Simulation summary

| crystal | system | theory | remark | binding energy (positive if bound) relative to interstitial F 7.2 Å into the 4H-SiC (Fermi level at the VBM of 4H-SiC) [eV] | binding energy (positive if bound) relative to interstitial F 7.2 Å into the 4H-SiC (Fermi level at mid-gap of 4H-SiC) [eV] | binding energy (positive if bound) relative to interstitial F 7.2 Å into the 4H-SiC (Fermi level at the CBM of 4H-SiC) [eV] |
|---|---|---|---|---|---|---|
| a Si dangling bond (backed by three C) with added F near the interface of SiO2 on the polar faces of 4H-SiC (model 2) | 0.8 Å into the 4H-SiC from interface 1, the Si face, (0001), of 4H-SiC against SiO2 | r2SCAN meta-GGA | one site in one model; the site was built around H, so may be tight; a lower structure may be missing; not checked against measurements | 5.18 | 6.21 | 4.83 |